First-principles data

Ti3V3C2N4 in C2/m, -1.2% biaxial strain in the (001) plane
functional: PBE
calculated band-gap energy: 0.00 eV

Au1 Cu1 Sn8 in #21
functional: MACE-MPA-0 (machine-learned potential)
lowest Γ-point phonon frequency excluding acoustic modes (imaginary reported as negative): 19.41 cm^-1

B1 N1 in #42, +0.75% biaxial strain in the (010) plane
functional: rev-vdW-DF2
lattice parameter a: 2.531 angstrom
unit-cell parameter b: 6.562 angstrom
unit cell dimension c: 4.377 angstrom
theoretical density: 2.267 g/cc
mean NN distance: 1.460 angstrom
minimum first-shell distance around N: 1.460 angstrom
experiment: unstrained B1 N1 (zincblende, F-43m): density 3.49 g/cm³ (ceramic, sintered compact)

cubic perovskite PbTiO₃
functional: PBEsol
harmonic average of the effective mass of holes over crystal directions: 0.411 mₑ

BaCo2As2 in I4/mmm, on the lattice of SrCo2As2
functional: PBE
average DOS within approximately ±0.2 eV of the Fermi level: 0.714 states/eV per atom
spin polarization near the Fermi level: 24.79 %
maximum atom-resolved spin moment: 0.494 Bohr magnetons

Hf1 N2 V1 in #123
functional: r2SCAN
remark: doubtful
average volume per atom: 10.6 Å^3/atom

Rb3PBr6 in Fm-3m, at 1 GPa
functional: PBE
calculated minimum direct energy gap: 2.524 eV

Ge1 Hf1 Si1 Zr1 in #6, -1% biaxial strain in the (001) plane
functional: PBEsol
average volume per atom: 17.3 Å^3/atom